First-principles data

[PET-OMAD-S+D3(BJ) (machine-learned potential)] AlGa2As3 [Imm2], (001)-plane biaxial strain: +2%, cell clamped out of plane (remark: without LO-TO splitting): maximum zone-center phonon frequency (no LO-TO splitting) = 342 cm^-1
[PET-MAD-S 1.6 (machine-learned potential)] MoTaN2 [Pmm2] (remark: without LO-TO splitting): maximum zone-center phonon frequency (no LO-TO splitting) = 557 cm^-1
[DFT (PBEsol)] MgLiSb [P4/nmm] (remark: without LO-TO splitting): maximum zone-center phonon frequency (no LO-TO splitting) = 360 cm^-1
[PET-OMat-S (machine-learned potential)] TiRuCoNi [F-43m] (remark: without LO-TO splitting): maximum zone-center phonon frequency (no LO-TO splitting) = 228 cm^-1